Ti3Ir2PdZnIn2 (Amm2, no. 38); HSE06; density of states within about 0.4 eV of the Fermi energy 0.357 states/eV per atom